Calculated properties

formula & symmetry & system & theory & remark & result \\
\hline
layered hexagonal (held flat) AlN with Ti on 2.08% of the cation sites and C on 2.08% of the anion sites & - & stress-free, one quasi-random Al47TiCN47 cell & GGA-PBEsol & the same calculation in HSE06 missed its lab check & theoretical energy gap (counting any defect levels) 2.31 eV \\
amorphous HfO2 on amorphous SiO2 & - & Si atom (bonded to 4 O at 1.58 to 1.72 Å; 4.2 Å from the defect's centre; 0.9 Å into the amorphous SiO2 from the interface) at interstitial H (charge +1; 0.9 Å into the amorphous SiO2 from the interface) in a stack & r2SCAN ΔSCF on HSE06 geometries & atoms' shifts narrowly missed their lab check; one small model of the interface; the frozen core made Si's shifts 12% too large in test molecules & Si 2p CLS vs. mean BE inside defect-free a-SiO2 -0.10 eV \\
bare ZrN(100) & - & etch step *Zr + *NH2 + HF(g) → *Zr-F + NH3(g) (HF turning NH2 into NH3; once the site has reacted with 2 HF), 1.36 nm² cell & RPBE//r2SCAN+rVV10 & not checked against measurements; other bonds change too & reaction energy ΔE = E(separated products) − E(separated reactants), best site found -0.81 eV \\
pristine tungsten (110) substrate & - & adsorbed product of the step NH3 → NH2* + H* (NH3 dissociates at a bond to H), coverage 0.88 × 10¹⁴ cm⁻² & r2SCAN on r2SCAN+rVV10 geometries & the product may have lower forms & electron work function (EWF) with adsorbate 4.52 eV \\
transition state for the gas-phase protolysis reaction Hf(CH3O)4 + PH3 → Hf(CH3O)3(PH2) + CH3OH & - & along the singlet reaction coordinate & ωB97X-D3(BJ) & - & distance between the H and O atoms of the bond being made 1.21 angstrom; H–O Mayer bond order (forming bond) 0.41 \\
zinc-blende GaAs & F-43m & Be on Ga's site next to O on As's site, charge -1, spin 1/2, about Cs symmetry, nucleus: As with 4 Ga at 2.46 Å, 6.21 Å from the atom with the most spin, mean of 2 alike & HSE & this charge is never the stable one & site spin magnetisation (Voronoi-cell integration) 0.017 electrons; s contribution to the site's PAW-sphere spin magnetisation 0.003 electrons; atomic p spin population ρp (PAW sphere) 0.007 electrons \\
Rh(acac)3* → Rh(CH3C(O)CHC(CH2)O)(acac)2* + H* step on rhodium (111) bearing 11.4 adsorbed Al atoms per nm² & - & 1.57 nm² cell, acac: acetylacetonate & rev-vdW-DF2 & this method missed its lab check on clean surfaces' barriers; the surface itself rearranges; the layer has a lower arrangement that the search missed; the search may have missed a lower arrangement of the layer & activation energy from the adsorbed reactant 0.83 eV \\
LiF (100) surface & - & ligand transfer F* + Zn(acac)2 → acac* + ZnF(acac), which hands acac to a top Li atom (originally bonded to 5 F), lateral cell area of 1.18 nm² & r2SCAN+rVV10 & the ligand ends on another atom & O-Li distance in the product between the atoms that were meant to bond 3.24 angstrom \\
interstitial carbon close to the interface of nitridated SiO2 on the polar faces of 4H-SiC & - & 1.8 Å into the amorphous SiO2 from interface 1, the Si face, (0001), of 4H-SiC against nitrided SiO2, bonded to 1 C + 1 H at charge +2, bonded to 1 C + 2 Si at charge -2 & HISS & one site in one model; one charge is only metastable; the defect moves or rebonds away from this site; the same calculation in HSE06 missed its lab check & 0/-1 trap level above the valence band edge of 4H-SiC 3.69 eV \\
gas-phase ion-pair formation e⁻ + Cr(CO)4(CNMe) → Cr(CO)3(CNMe)⁻ + CO⁺ + e⁻ & - & CNMe: methyl isocyanide & PBE0-D3(BJ)//ωB97X-D3(BJ) & not checked against measurements & thermochemical reaction threshold ΔE(0 K) 14.37 eV \\
bixbyite Y2O3 & - & (Ge_Y–Ca_Y) defect complex, charge +2, spin 1, on the Y site with 6 O at a mean 2.28 Å and the Y site with 6 O at a mean 2.28 Å, about C1 symmetry, nucleus: O with 2 Y at 2.24 to 2.29 Å and 1 Ca at 2.38 Å, with the most spin & HSE & - & ¹⁷O principal hyperfine coupling constant (smallest in magnitude) 42.3 MHz; intermediate-magnitude principal value of the ¹⁷O hyperfine tensor 43.1 MHz; ¹⁷O principal hyperfine coupling constant (largest in magnitude) -146 MHz; core-polarisation term of the isotropic ¹⁷O HFCC 53.5 MHz \\
monoclinic HfO2 & - & (Nb_Hf–Ba_Hf) defect complex, defect charge of -1 & r²SCAN & such values missed their lab check & O 1s binding energy shift from the defect-free crystal in the initial-state approximation, for one atom 3.3 Å from the defect centre (lower value of 2 site types at this distance) -0.67 eV; initial-state O 1s core-level shift (CLS, binding-energy scale) from pristine bulk for one atom in the shell 3.3 Å from the defect center, higher in value of the shell's 2 site classes -0.58 eV; O 1s XPS binding energy shift from the pristine host (initial-state approximation, one atom 3.4 Å away from the defect center) 0.07 eV; O 1s XPS binding energy shift from the pristine host (initial-state approximation, one atom 3.7 Å away from the defect center) 0.21 eV; O 1s binding energy shift from the defect-free crystal in the initial-state approximation, for one atom 3.8 Å from the defect centre (lower value of 2 site types at this distance) -0.62 eV; initial-state O 1s core-level shift (CLS, binding-energy scale) from pristine bulk for one atom in the shell 3.8 Å from the defect center, higher in value of the shell's 2 site classes -0.01 eV \\
c-In2O3 & - & Co_In center, charge -1, spin 3/2, on the In site with 6 O at a mean 2.19 Å, about C2 symmetry, nucleus: In with 6 O at 2.15 to 2.24 Å, 3.32 Å from the atom with the most spin, mean of 2 alike & HSE & rough, as it's sensitive to the k-mesh; the isotropic part lacks core polarization & smallest-magnitude principal value of the ¹¹⁵In hyperfine tensor -7.82 MHz; indium-115 hyperfine tensor eigenvalue with the second-largest absolute value -8.67 MHz; largest-magnitude principal value of the ¹¹⁵In hyperfine tensor -9.08 MHz \\
sapphire (Al2O3) & - & Ir_Al center, charge -2, spin 1, about C3 symmetry, nucleus: O with 3 Al at 1.77 to 1.89 Å and 1 Ir at 2.13 Å, 2.13 Å from the atom with the most spin, mean of 3 alike & PBEsol on HSE06 geometries & this charge is never the stable one & ¹⁷O hyperfine coupling (Axx + Ayy + Azz)/3 -21.8 MHz; ¹⁷O anisotropic HFCC A_aniso (A∥ = A_iso + 2A_aniso) -5.34 MHz; e²qQ/h for ¹⁷O 1.93 MHz; site spin magnetisation (Voronoi-cell integration) 0.072 electrons \\
monoclinic ZrO2 & P21/c & Sc on Zr's site next to Sc on Zr's site, charge -1, spin 1/2, about C1 symmetry, nucleus: Zr with 7 O at 2.05 to 2.24 Å, 2.24 Å from the atom with the most spin & PBEsol on HSE06 geometries & this charge is never the stable one & ⁹¹Zr quadrupole coupling constant CQ -31.2 MHz; site spin magnetisation (Voronoi-cell integration) -0.012 electrons \\
the gas-phase abstraction WOF4 + GeH3 → WOF3 + GeH3F & - & - & ωB97X-D3(BJ) & - & Δ‡S at 298 K and 1 bar (doublet PES, referenced to separated reactants) -128.3 J/(mol K); zero-point energy of the doublet transition state relative to the separated reactants 1.5 kJ mol⁻¹ \\